1. a-InGaZnO$_4$ (6.9 OH/nm²), I atom (bonded to Si; accepting an H bond from O) of intact adsorbed SiH2I2, at a coverage of 0.86/nm²: r2SCAN ΔSCF on r2SCAN+rVV10 geometries (remark: its lab check passed, but had no case like this; one small patch, and a learned potential made the glass; the surface is metastable, as it has a lower form; at best metastable, as a reacted form is lower) core-level I 3d5/2 binding energy (from the vacuum level of the adsorbate-free surface, calibrated to one measured line) 625.41 eV
2. reaction Ir(EtCp)* → Ir* + (EtCp)* on Si-terminated IrSi(011) (axes b < a < c): rev-vdW-DF2 (remark: DFT didn't follow the whole path) Ir-C distance in the transition state (breaking bond) 2.11 Å, magnitude of the transition state's imaginary frequency (rigid slab) 57 cm-1, net Bader charge on the adsorbate in the transition state -0.88 e, zero-point correction to the forward barrier -0.06 eV